Relaxed structures from a DFT study of SiCl adsorbed on Co/Si-terminated CoSi(100) precovered with 13.7 Si per nm²

They can include metastable forms and reference structures, such as a clean host or a free molecule. Learned potentials proposed many of the starting structures, and made any amorphous part.

A slab (ClCo48Si65), relaxed in rev-vdW-DF2 with the first 48 atoms held:
114
Lattice="12.4992 0 0 -3.1248 9.3744 0 0 0 25" pbc="T T F"
Co 0 2.219 6
Co 6.25 2.219 6
Co 3.125 5.344 6
Co 9.374 5.344 6
Co 0 8.469 6
Co 6.25 8.469 6
Si 0.983 0 6.055
Si 7.232 0 6.055
Si 4.107 3.125 6.055
Si 10.357 3.125 6.055
Si 0.983 6.25 6.055
Si 7.232 6.25 6.055
Si 4.687 0.58 6.874
Si 10.937 0.58 6.874
Co 2.468 1.562 6.929
Co 8.718 1.562 6.929
Si 1.562 3.704 6.874
Si 7.812 3.704 6.874
Co -0.657 4.687 6.929
Co 5.593 4.687 6.929
Si -1.562 6.829 6.874
Si 4.687 6.829 6.874
Co 2.468 7.812 6.929
Co 8.718 7.812 6.929
Co 4.687 2.468 8.21
Co 10.937 2.468 8.21
Co 1.562 5.593 8.21
Co 7.812 5.593 8.21
Co -1.562 8.718 8.21
Co 4.687 8.718 8.21
Si 0.58 1.562 8.264
Si 6.829 1.562 8.264
Si 3.704 4.687 8.264
Si 9.954 4.687 8.264
Si 0.58 7.812 8.264
Si 6.829 7.812 8.264
Co 5.344 0 9.139
Co 11.594 0 9.139
Si 3.125 0.983 9.084
Si 9.374 0.983 9.084
Co 2.219 3.125 9.139
Co 8.469 3.125 9.139
Si 0 4.107 9.084
Si 6.25 4.107 9.084
Co -0.906 6.25 9.139
Co 5.344 6.25 9.139
Si 3.125 7.232 9.084
Si 9.374 7.232 9.084
Co 0.007 2.223 10.411
Co 6.27 2.215 10.4
Co 3.126 5.337 10.432
Co 9.375 5.335 10.429
Co -0.014 8.454 10.442
Co 6.242 8.46 10.426
Si 0.984 0.004 10.517
Si 7.237 0.009 10.502
Si 4.122 3.126 10.463
Si 10.36 3.134 10.484
Si 0.98 6.239 10.483
Si 7.231 6.245 10.474
Si 4.692 0.582 11.262
Si 10.938 0.579 11.274
Si 1.564 3.698 11.289
Si 7.803 3.682 11.299
Co 5.609 4.697 11.344
Si 4.683 6.842 11.296
Si -1.579 6.866 11.31
Co 2.493 7.807 11.313
Co 8.74 7.793 11.31
Co 2.451 1.573 11.357
Co 8.694 1.573 11.376
Co -0.65 4.713 11.365
Co 4.725 2.455 12.565
Co 10.948 2.462 12.598
Si 3.736 4.621 12.679
Si 9.977 4.634 12.715
Co 1.524 5.502 12.654
Co 7.802 5.509 12.652
Si 0.618 7.743 12.698
Si 6.848 7.754 12.72
Co 4.727 8.727 12.713
Si 0.577 1.645 12.768
Co -1.502 8.809 12.801
Si 6.846 1.574 12.853
Co 8.466 9.276 13.44
Si 9.461 0.908 13.463
Si 3.256 0.961 13.47
Co -0.978 6.283 13.528
Co 5.279 6.271 13.545
Si 9.323 7.141 13.473
Si 3.084 7.189 13.472
Co 2.211 9.29 13.46
Si 6.179 4.035 13.575
Si -0.027 4.067 13.607
Co 2.261 3.108 13.672
Co 8.47 3.093 13.672
Si 2.726 5.234 14.835
Si 8.328 5.117 14.889
Si 0.696 0.199 14.984
Si -0.617 7.944 14.996
Si 5.42 7.903 15.129
Si 6.702 0.003 15.264
Si 7.479 9.13 15.525
Si 4.326 0.018 15.625
Si 3.469 2.309 15.613
Si 10.479 5.857 15.643
Si 9.79 2.061 15.668
Si 7.481 2.222 15.65
Si 1.174 2.419 15.71
Si -0.901 3.653 15.807
Si 6.155 5.707 15.784
Si 5.499 3.499 15.898
Si 9.429 7.886 16.616
Cl -2.309 8.47 18.49

A slab (ClCo48Si65), relaxed in rev-vdW-DF2 with the first 48 atoms held:
114
Lattice="12.4992 0 0 -3.1248 9.3744 0 0 0 25" pbc="T T F"
Co 0 2.219 6
Co 6.25 2.219 6
Co 3.125 5.344 6
Co 9.374 5.344 6
Co 0 8.469 6
Co 6.25 8.469 6
Si 0.983 0 6.055
Si 7.232 0 6.055
Si 4.107 3.125 6.055
Si 10.357 3.125 6.055
Si 0.983 6.25 6.055
Si 7.232 6.25 6.055
Si 4.687 0.58 6.874
Si 10.937 0.58 6.874
Co 2.468 1.562 6.929
Co 8.718 1.562 6.929
Si 1.562 3.704 6.874
Si 7.812 3.704 6.874
Co -0.657 4.687 6.929
Co 5.593 4.687 6.929
Si -1.562 6.829 6.874
Si 4.687 6.829 6.874
Co 2.468 7.812 6.929
Co 8.718 7.812 6.929
Co 4.687 2.468 8.21
Co 10.937 2.468 8.21
Co 1.562 5.593 8.21
Co 7.812 5.593 8.21
Co -1.562 8.718 8.21
Co 4.687 8.718 8.21
Si 0.58 1.562 8.264
Si 6.829 1.562 8.264
Si 3.704 4.687 8.264
Si 9.954 4.687 8.264
Si 0.58 7.812 8.264
Si 6.829 7.812 8.264
Co 5.344 0 9.139
Co 11.594 0 9.139
Si 3.125 0.983 9.084
Si 9.374 0.983 9.084
Co 2.219 3.125 9.139
Co 8.469 3.125 9.139
Si 0 4.107 9.084
Si 6.25 4.107 9.084
Co -0.906 6.25 9.139
Co 5.344 6.25 9.139
Si 3.125 7.232 9.084
Si 9.374 7.232 9.084
Co -0.005 2.212 10.426
Co 6.258 2.207 10.412
Co 3.137 5.331 10.423
Co 9.371 5.346 10.424
Co -0.006 8.462 10.431
Co 6.249 8.467 10.431
Si 0.98 0.016 10.509
Si 7.237 0.004 10.505
Si 4.114 3.126 10.486
Si 10.36 3.122 10.487
Si 0.99 6.249 10.453
Si 7.229 6.252 10.475
Si 4.698 0.574 11.268
Si 10.93 0.603 11.297
Si 1.569 3.672 11.274
Si 7.797 3.678 11.295
Co -0.65 4.705 11.336
Co 5.606 4.688 11.338
Si 4.687 6.835 11.29
Si -1.562 6.87 11.284
Co 2.502 7.783 11.321
Co 8.742 7.816 11.329
Co 2.446 1.561 11.382
Co 8.712 1.568 11.38
Co 4.712 2.45 12.604
Co 1.561 5.497 12.577
Co 7.82 5.516 12.639
Co 10.96 2.504 12.691
Si 9.979 4.715 12.656
Si 0.622 7.749 12.704
Si 6.841 7.776 12.709
Co 4.71 8.72 12.705
Si 6.838 1.567 12.793
Si 3.743 4.65 12.762
Co -1.537 8.75 12.754
Si 0.599 1.591 12.86
Co 2.237 9.228 13.435
Si 3.251 0.892 13.464
Si 9.427 0.929 13.533
Si 0.033 4.073 13.518
Co -0.952 6.285 13.517
Co 5.333 6.259 13.502
Si 3.115 7.077 13.53
Si 9.315 7.145 13.478
Co 8.448 9.29 13.474
Si 6.175 4.046 13.567
Co 2.247 3.104 13.708
Co 8.452 3.147 13.671
Si 10.49 3.259 14.868
Si 2.064 5.233 14.877
Si 8.268 5.199 14.919
Si -0.85 8.009 15.048
Si 5.391 7.788 15.165
Si 3.594 9.331 15.209
Si 0.404 0.093 15.272
Si 7.32 9.184 15.538
Si 7.588 2.141 15.62
Si 3.484 2.228 15.592
Si 10.56 5.803 15.603
Si 1.154 9.296 15.552
Si 1.197 2.315 15.784
Si 6.047 5.597 15.783
Si 5.541 3.345 15.863
Si 0.014 4.389 16.001
Si 9.725 1.812 16.562
Cl 10.339 2.191 18.524

A slab (ClCo48Si65), relaxed in rev-vdW-DF2 with the first 48 atoms held:
114
Lattice="12.4992 0 0 -3.1248 9.3744 0 0 0 25" pbc="T T F"
Co 0 2.219 6
Co 6.25 2.219 6
Co 3.125 5.344 6
Co 9.374 5.344 6
Co 0 8.469 6
Co 6.25 8.469 6
Si 0.983 0 6.055
Si 7.232 0 6.055
Si 4.107 3.125 6.055
Si 10.357 3.125 6.055
Si 0.983 6.25 6.055
Si 7.232 6.25 6.055
Si 4.687 0.58 6.874
Si 10.937 0.58 6.874
Co 2.468 1.562 6.929
Co 8.718 1.562 6.929
Si 1.562 3.704 6.874
Si 7.812 3.704 6.874
Co -0.657 4.687 6.929
Co 5.593 4.687 6.929
Si -1.562 6.829 6.874
Si 4.687 6.829 6.874
Co 2.468 7.812 6.929
Co 8.718 7.812 6.929
Co 4.687 2.468 8.21
Co 10.937 2.468 8.21
Co 1.562 5.593 8.21
Co 7.812 5.593 8.21
Co -1.562 8.718 8.21
Co 4.687 8.718 8.21
Si 0.58 1.562 8.264
Si 6.829 1.562 8.264
Si 3.704 4.687 8.264
Si 9.954 4.687 8.264
Si 0.58 7.812 8.264
Si 6.829 7.812 8.264
Co 5.344 0 9.139
Co 11.594 0 9.139
Si 3.125 0.983 9.084
Si 9.374 0.983 9.084
Co 2.219 3.125 9.139
Co 8.469 3.125 9.139
Si 0 4.107 9.084
Si 6.25 4.107 9.084
Co -0.906 6.25 9.139
Co 5.344 6.25 9.139
Si 3.125 7.232 9.084
Si 9.374 7.232 9.084
Co 0.018 2.227 10.411
Co 6.25 2.208 10.412
Co 3.111 5.332 10.439
Co 9.384 5.34 10.427
Co 0.003 8.465 10.435
Co 6.24 8.464 10.422
Si 0.997 0.018 10.512
Si 7.227 0 10.513
Si 4.107 3.124 10.498
Si 10.365 3.136 10.476
Si 7.234 6.246 10.458
Si 0.975 6.25 10.491
Si 4.694 0.574 11.281
Si 10.951 0.588 11.252
Si 1.556 3.687 11.3
Si 7.808 3.671 11.281
Co 5.601 4.691 11.328
Si 4.674 6.842 11.288
Si -1.558 6.858 11.303
Co 2.488 7.778 11.342
Co 8.75 7.806 11.285
Co 2.457 1.583 11.382
Co 8.701 1.566 11.366
Co -0.66 4.703 11.362
Co 4.697 2.459 12.632
Co 10.973 2.453 12.578
Co 7.811 5.494 12.603
Co 1.504 5.482 12.654
Si 6.874 7.776 12.687
Co 4.743 8.746 12.723
Co -1.512 8.78 12.722
Si 6.85 1.585 12.828
Si 9.989 4.636 12.758
Si 3.724 4.658 12.75
Si 0.6 7.758 12.806
Si 0.624 1.621 12.855
Si 9.514 0.904 13.441
Si 9.328 7.129 13.424
Co 2.255 9.259 13.427
Co 8.508 9.266 13.403
Si 3.256 0.879 13.498
Si 6.171 4.05 13.531
Co -1.012 6.273 13.532
Co 5.364 6.274 13.462
Si 3.154 7.105 13.536
Si -0.047 4.045 13.597
Co 8.474 3.097 13.652
Co 2.258 3.132 13.833
Si 8.188 5.161 14.851
Si 2.089 5.442 14.914
Si 6.916 0.069 15.131
Si 5.5 7.846 15.103
Si 0.52 0.026 15.159
Si 10.391 5.469 15.546
Si -1.224 7.523 15.538
Si 7.451 9.212 15.498
Si 9.76 2.087 15.614
Si 7.481 2.285 15.625
Si 1.517 9.278 15.61
Si 3.468 2.064 15.744
Si 1.175 2.253 15.746
Si 5.404 3.401 15.806
Si -0.858 3.492 15.781
Si 6.013 5.625 15.754
Si 0.914 7.111 16.292
Cl 1.176 6.839 18.351

A slab (ClCo48Si65), relaxed in rev-vdW-DF2 with the first 48 atoms held:
114
Lattice="12.4992 0 0 -3.1248 9.3744 0 0 0 25" pbc="T T F"
Co 0 2.219 6
Co 6.25 2.219 6
Co 3.125 5.344 6
Co 9.374 5.344 6
Co 0 8.469 6
Co 6.25 8.469 6
Si 0.983 0 6.055
Si 7.232 0 6.055
Si 4.107 3.125 6.055
Si 10.357 3.125 6.055
Si 0.983 6.25 6.055
Si 7.232 6.25 6.055
Si 4.687 0.58 6.874
Si 10.937 0.58 6.874
Co 2.468 1.562 6.929
Co 8.718 1.562 6.929
Si 1.562 3.704 6.874
Si 7.812 3.704 6.874
Co -0.657 4.687 6.929
Co 5.593 4.687 6.929
Si -1.562 6.829 6.874
Si 4.687 6.829 6.874
Co 2.468 7.812 6.929
Co 8.718 7.812 6.929
Co 4.687 2.468 8.21
Co 10.937 2.468 8.21
Co 1.562 5.593 8.21
Co 7.812 5.593 8.21
Co -1.562 8.718 8.21
Co 4.687 8.718 8.21
Si 0.58 1.562 8.264
Si 6.829 1.562 8.264
Si 3.704 4.687 8.264
Si 9.954 4.687 8.264
Si 0.58 7.812 8.264
Si 6.829 7.812 8.264
Co 5.344 0 9.139
Co 11.594 0 9.139
Si 3.125 0.983 9.084
Si 9.374 0.983 9.084
Co 2.219 3.125 9.139
Co 8.469 3.125 9.139
Si 0 4.107 9.084
Si 6.25 4.107 9.084
Co -0.906 6.25 9.139
Co 5.344 6.25 9.139
Si 3.125 7.232 9.084
Si 9.374 7.232 9.084
Co 0.016 2.214 10.403
Co 6.246 2.22 10.433
Co 3.129 5.345 10.429
Co 9.365 5.325 10.433
Co 0.006 8.463 10.43
Co 6.234 8.455 10.424
Si 0.992 0.011 10.491
Si 7.227 0.016 10.507
Si 4.116 3.12 10.495
Si 10.364 3.125 10.468
Si 0.988 6.249 10.482
Si 7.227 6.229 10.482
Si 10.932 0.583 11.248
Si 4.686 0.597 11.302
Si 1.561 3.68 11.293
Si 7.8 3.687 11.314
Co -0.631 4.692 11.329
Si -1.568 6.841 11.273
Si 4.687 6.859 11.294
Co 2.494 7.819 11.337
Co 8.734 7.789 11.291
Co 2.473 1.563 11.363
Co 8.688 1.569 11.369
Co 5.607 4.69 11.364
Co 10.967 2.457 12.564
Co 1.551 5.505 12.644
Co 4.729 2.483 12.704
Si 10.005 4.617 12.688
Si 3.731 4.69 12.666
Co 7.818 5.513 12.684
Si 0.61 7.751 12.726
Si 6.849 7.777 12.681
Co -1.526 8.739 12.681
Co 4.711 8.769 12.746
Si 0.586 1.583 12.777
Si 6.854 1.598 12.863
Si 9.378 7.164 13.425
Co 8.468 9.265 13.401
Si 3.187 0.904 13.517
Si 9.497 0.932 13.457
Co -0.942 6.256 13.456
Co 5.297 6.333 13.546
Si 3.097 7.172 13.485
Co 2.207 9.284 13.515
Co 2.206 3.089 13.636
Si -0.04 4.064 13.575
Co 8.497 3.117 13.699
Si 6.241 4.079 13.667
Si 4.147 3.134 14.908
Si 2.559 5.197 14.883
Si 8.703 5.235 14.886
Si -0.862 7.778 15.149
Si 5.416 8.068 15.063
Si -2.657 9.364 15.154
Si 6.635 0.095 15.354
Si 6.549 5.974 15.502
Si 7.396 9.342 15.53
Si 1.285 2.194 15.602
Si 9.746 2.231 15.595
Si 1.075 9.11 15.566
Si 7.45 2.349 15.721
Si -1.613 5.639 15.71
Si -0.73 3.459 15.804
Si 5.817 3.958 16.333
Si 3.348 1.671 16.578
Cl 3.902 2.015 18.566

A slab (ClCo48Si65), relaxed in rev-vdW-DF2 with the first 48 atoms held:
114
Lattice="12.4992 0 0 -3.1248 9.3744 0 0 0 25" pbc="T T F"
Co 0 2.219 6
Co 6.25 2.219 6
Co 3.125 5.344 6
Co 9.374 5.344 6
Co 0 8.469 6
Co 6.25 8.469 6
Si 0.983 0 6.055
Si 7.232 0 6.055
Si 4.107 3.125 6.055
Si 10.357 3.125 6.055
Si 0.983 6.25 6.055
Si 7.232 6.25 6.055
Si 4.687 0.58 6.874
Si 10.937 0.58 6.874
Co 2.468 1.562 6.929
Co 8.718 1.562 6.929
Si 1.562 3.704 6.874
Si 7.812 3.704 6.874
Co -0.657 4.687 6.929
Co 5.593 4.687 6.929
Si -1.562 6.829 6.874
Si 4.687 6.829 6.874
Co 2.468 7.812 6.929
Co 8.718 7.812 6.929
Co 4.687 2.468 8.21
Co 10.937 2.468 8.21
Co 1.562 5.593 8.21
Co 7.812 5.593 8.21
Co -1.562 8.718 8.21
Co 4.687 8.718 8.21
Si 0.58 1.562 8.264
Si 6.829 1.562 8.264
Si 3.704 4.687 8.264
Si 9.954 4.687 8.264
Si 0.58 7.812 8.264
Si 6.829 7.812 8.264
Co 5.344 0 9.139
Co 11.594 0 9.139
Si 3.125 0.983 9.084
Si 9.374 0.983 9.084
Co 2.219 3.125 9.139
Co 8.469 3.125 9.139
Si 0 4.107 9.084
Si 6.25 4.107 9.084
Co -0.906 6.25 9.139
Co 5.344 6.25 9.139
Si 3.125 7.232 9.084
Si 9.374 7.232 9.084
Co 0.015 2.227 10.407
Co 6.262 2.213 10.412
Co 3.112 5.329 10.445
Co 9.376 5.337 10.432
Co 6.236 8.449 10.435
Co -0.007 8.462 10.427
Si 0.984 0.017 10.497
Si 7.236 0.001 10.512
Si 4.118 3.121 10.468
Si 10.367 3.142 10.476
Si 0.975 6.235 10.502
Si 7.234 6.236 10.473
Si 4.688 0.579 11.268
Si 10.938 0.595 11.255
Si 1.55 3.697 11.32
Si 7.814 3.677 11.294
Co 5.611 4.693 11.344
Si -1.575 6.852 11.288
Si 4.678 6.852 11.297
Co 2.482 7.804 11.296
Co 8.733 7.807 11.309
Co 2.445 1.582 11.354
Co 8.696 1.567 11.366
Co -0.631 4.7 11.356
Co 4.717 2.455 12.595
Co 10.966 2.477 12.573
Co 7.809 5.481 12.649
Si 3.735 4.588 12.659
Co 1.545 5.506 12.736
Si 6.849 7.739 12.697
Si 0.604 7.76 12.747
Co -1.536 8.763 12.698
Si 6.846 1.591 12.819
Si 9.994 4.641 12.757
Co 4.738 8.757 12.786
Si 0.591 1.61 12.852
Si 3.205 0.925 13.428
Si 3.091 7.201 13.412
Co 8.459 9.29 13.414
Si 9.504 0.947 13.456
Co 5.289 6.241 13.541
Co -0.989 6.292 13.481
Si 9.313 7.148 13.456
Co 2.19 9.294 13.47
Si 6.2 4.028 13.577
Si -0.046 4.069 13.632
Co 2.275 3.061 13.735
Co 8.479 3.092 13.715
Si 8.366 5.199 14.913
Si 2.823 5.272 14.855
Si -0.988 7.927 15.097
Si 5.656 7.867 15.077
Si 3.782 9.324 15.099
Si 0.403 0.139 15.246
Si 1.07 9.067 15.5
Si 9.754 2.252 15.612
Si -1.877 5.765 15.6
Si 7.446 9.351 15.574
Si 3.459 2.055 15.725
Si 7.459 2.184 15.706
Si 1.165 2.375 15.695
Si 6.124 5.616 15.785
Si 5.431 3.398 15.85
Si -0.832 3.65 15.893
Si 2.663 7.436 16.218
Cl 3.228 7.034 18.204
